Q: What does DFT (r2SCAN) give for K3MgP (space group P4/nmm)?
A: The elastic shear modulus is 6 GPa and the elastic modulus (E) is 15 GPa.

Q: What does DFT (r2SCAN) give for orthorhombic ZrSn2Se4 (space group Pbam)?
A: The elastic shear modulus is 7 GPa and the elastic modulus (E) is 19 GPa.

Q: What does DFT (r2SCAN) give for orthorhombic ScTa2C3 (space group Immm)?
A: The elastic shear modulus is 217 GPa and the elastic modulus (E) is 519 GPa.

Task: estimate the DFT (r2SCAN) result for tetragonal Be2GeSiN4 (space group I-4).
Answer: elastic shear modulus 170 GPa and elastic modulus (E) 407 GPa

Q: What does r²SCAN+rVV10 give for rhombohedral RuBe3AlB (space group R3m)?
A: The elastic shear modulus is 186 GPa and the elastic modulus (E) is 432 GPa.

Q: What does r²SCAN+rVV10 give for cubic MgPdPtSb (space group F-43m)?
A: The elastic shear modulus is 28 GPa and the elastic modulus (E) is 78 GPa.

Task: estimate the DFT (r2SCAN) result for trigonal TlAgPa2N4 (space group P-3m1).
Answer: elastic shear modulus 39 GPa and elastic modulus (E) 105 GPa

Q: What does DFT (r2SCAN) give for trigonal Th4OsCSb2 (space group P-3m1)?
A: The elastic shear modulus is 41 GPa and the elastic modulus (E) is 108 GPa.